formula  theory  cross-section at the first peak of the O K edge with a whole hole [Mb]  first peak of the O K edge with a whole hole [eV]  first inflection of the O K edge with a whole hole [eV]  tallest peak of the O K edge with a whole hole [eV]
brunogeierite (Fe2GeO4)  r2SCAN, with a whole hole  0.745  532.5  531.7  535.9
O3-FeNaO2  r2SCAN, with a whole hole  0.382  529.69  529.0  538.1